Computed values

Within PW91, a (001) thin film of FeMo2 (approximately 13 Å thick, {110} in cubic notation, with rhenium replacing the outermost molybdenum) is found to have a magnetic moment per atom of 0.75 μ_B/atom. Within revPBE, the (100) surface of SrFe2O3 in Cmmm (7.7 Å film) is found to have a magnetic moment per atom of 1.00 μ_B/atom. Within GGA-PBEsol, the (100) surface of RbZrFeAs2 in I-4m2 (4.2 Å film) is found to have a magnetic moment per atom of 0.60 μ_B/atom. Within GGA-PBE, As2Co3Mn3P in P-6 is found to have a magnetic moment per atom of 1.04 μ_B/atom. Within GGA-PBEsol, AlMn8NbZr2 in P3m1 (remark: doubtful: differences from other cells or methods may come from unequal k-meshes, smearings or other settings) is found to have a magnetic moment per atom of 0.09 μ_B/atom. Within GGA-PBE, Br4CoNi in C2/m is found to have a magnetic moment per atom of 0.83 μ_B/atom. Within GGA-PBEsol, the (001) surface of rutile-type F2V (slab thickness = 8.1 Å) is found to have a magnetic moment per atom of 1.00 μ_B/atom. Within GGA-PBE, the (111) surface of L12 MnPt3 in Pm-3m (slab thickness = 6.8 Å) is found to have a magnetic moment per atom of 1.16 μ_B/atom.